Simulation summary

With r2SCAN meta-GGA, we obtain for Ca2YSbO6 (space group R3) an elastic constant C15 of -9.6 GPa.
Calculations on AgB₄O₆F (space group C2) with r2SCAN meta-GGA yield an elastic constant C44 of 3.7 GPa, an elastic constant C55 of 4.6 GPa, an elastic constant C66 of 55.9 GPa, an elastic constant C15 of 9.6 GPa, an elastic constant C25 of 8.1 GPa and an elastic constant C35 of 1.4 GPa.